CsAgCl2 (Cmcm), O on Cl's site, site 4c at 0 0.72 0.25, in the growth that favours it most by r2SCAN+rVV10 with HSE06 band edges (remark: further charges may be stable) → formation energy with Fermi level at valence band top (charge 0) 1.41 eV, formation energy with Fermi level at valence band top (charge -1) 3.06 eV
orthorhombic Ru2Ge3, Al(Ge), 8d site (0.17, 0.07, 0.59), growth conditions most favorable to the defect by r2SCAN with HSE06 band edges → formation energy with Fermi level at valence band top (charge 0) 0.36 eV, formation energy with Fermi level at valence band top (charge -1) 0.36 eV